Computed values

When triclinic ordered Hf$_{0.5}$Ti$_{0.5}$MoO$_{5}$ (space group #2) is calculated with r²SCAN+D3(BJ), the calculated smallest direct gap is 2.732 eV.